First-principles data

When O/Ag(100) with 3.0 O atoms nm⁻² adsorbed on the originally clean surface (1.33 nm² cell) is calculated with r2SCAN+rVV10, the mean net atomic charge (Bader) of added O with 4 Ag neighbors is -1.00 e and the mean bonded O-Ag interatomic distance, added O attached to 4 Ag is 2.216 angstrom.

We ran HSE06 on r2SCAN geometries on an O atom (bonded to 2 In and 2 Zn; 3.61 Å from the defect) at an O vacancy holding two H (charge +2; as one H on metal and a hydroxyl; the missing O was bonded to 1 In, 1 Ga and 1 Zn; nearest metals Ga at 1.7 Å, In at 2.3 Å, Zn at 2.4 Å, In at 3.3 Å and Zn at 3.4 Å) in amorphous 2:1:2 indium-gallium-zinc oxide (remark: such values missed their lab check; a learned potential made the glass) and found that its ¹⁷O quadrupolar coupling constant C_Q is -1.89 MHz.

When an O atom (bonded to 2 In and 2 Zn at 1.94 to 2.23 Å) in amorphous In-Ga-Zn oxide (In:Ga:Zn = 2:1:1) (defect-free, quenched sample 8) is calculated with r2SCAN with semicore states (remark: such values missed their lab check; a learned potential made the glass), the ¹⁷O quadrupolar coupling constant C_Q is 2.34 MHz.

We ran LAK + Landauer transport on the fcc Ir Σ3(112)[1-10] symmetric tilt GB with W solute (substituting for Ir, 1.38 solute atoms per nm²) (remark: the same calculation in r2SCAN missed its lab check on pure metals' clean boundaries; the solute hardly binds there; the solute's site lies off the boundary plane; may not be converged) and found that its increase in resistance-area product over the clean boundary is 0.059 fΩ m², its area-normalized resistance is 0.662 fΩ m², its mean electron reflectivity is 56.5 % and its G/A (Landauer) is 0.8532 ×10¹⁵ S/m².

When the reaction HI* → H* + I* on Al/Ni-terminated NiAl(110) precovered with 7.5 I per nm² (0.94 nm² cell) is calculated with RPBE//rev-vdW-DF2 (remark: the barrier may be too high, as the path starts above the reactants' lowest state; the layer rearranges into a higher form than its reference, and a lower one may exist), the activation energy from the adsorbed reactant is 1.06 eV and the apparent activation energy relative to the gas-phase reactant is 1.08 eV.

When the reactant complex of the gas-phase reaction Mo(cyclo[CH2CHCHCHCHCHCH])(CO)2 + Si(NH2)(OSiH3)3 → MoH(NHSi(OSiH3)3)(cyclo[CH2CHCHCHCHCHCH])(CO)2 (singlet; second reactant: a molecular model of an amino group on oxide; surface modeled: silicon oxynitride) is calculated with ωB97M-V//ωB97X-D3(BJ) (remark: not checked against measurements), the ΔH_298 with respect to the isolated reactants is -118.8 kJ/mol.

We ran HSE06 on r2SCAN geometries on an O atom (bonded to 3 In; 2.87 Å from the defect) at an O vacancy with one H 3.6 Å away (charge -1; as H on metal; the missing O was bonded to 3 In and 1 Ga; the metals nearest to the vacant site are Zn at 1.5 Å, Ga at 1.6 Å, In at 2.5 Å, Zn at 2.8 Å and Zn at 3.5 Å) in amorphous 3:1:2 indium-gallium-zinc oxide (remark: such values missed their lab check; a learned potential made the glass; it may ionize in a larger cell; metals trap two of the electrons, and in HSE06 such forms are almost never as stable as charge +1) and found that its ¹⁷O quadrupolar coupling constant C_Q is 4.56 MHz.

We ran r2SCAN on HSE06 geometries on a defect pair of Sr on the Zr site and Ge on the Zr site (Sr_Zr–Ge_Zr) in m-ZrO2 (charge -1, spin 1/2, about C1 symmetry, nucleus: Zr with 7 O at 2.07 to 2.21 Å, 2.16 Å from the atom with the most spin) (remark: this charge is never the stable one) and found that its Voronoi atomic spin population ρ is -0.006 electrons.

We ran LAK on r2SCAN geometries on a Zn atom (bonded to 5 O; to 4 O without the defect; 3.54 Å from the defect) at interstitial H (charge -1; as H on metal; nearest metals Ga at 1.6 Å, Zn at 2.1 Å, Ga at 2.9 Å, Zn at 3.0 Å and Zn at 3.3 Å) in amorphous Ga-Zn-O with Ga:Zn = 1:1 (remark: such values missed their lab check; a learned potential made the glass; usually not the lowest form at this charge) and found that its ⁶⁷Zn NQCC (C_Q) is 15.3 MHz.

We ran DD-PBE0 on a-In-Al-O (In:Al = 2:1) containing an H_i defect (mean over sites, Fermi level at the conduction band minimum, against ½H2) (remark: a learned potential made the glass; not checked against measurements) and found that its charged-state formation energy (q = +1) is -0.19 eV and its defect formation energy for q = -1, with only the hydride counted at q = -1 is 0.52 eV.

When Co(tmeda)(CH3)Cl adsorbed on Co(0001) (tmeda: tetramethylethylenediamine) is calculated with r2SCAN+rVV10//rev-vdW-DF2 (remark: the same calculation in rev-vdW-DF2 missed its lab check; some starts fell apart, so it may be short-lived), the formation energy relative to Co(s), CH4(g), NH3(g), HCl(g) and H2(g) is 4.34 eV.

We ran HSE06 on r2SCAN geometries on an O atom (bonded to 2 In and 2 Ga; to 1 In and 2 Ga without the defect; 3.20 Å from the defect) at an O vacancy (charge 0; the missing O was bonded to 2 In and 2 Ga; nearest metals In at 1.8 Å, Ga at 1.8 Å, In at 2.1 Å, Ga at 2.3 Å and Ga at 3.7 Å) in amorphous In-Ga oxide (In:Ga = 2:1) (remark: such values missed their lab check; a learned potential made the glass) and found that its ¹⁷O quadrupolar coupling constant C_Q is 2.24 MHz.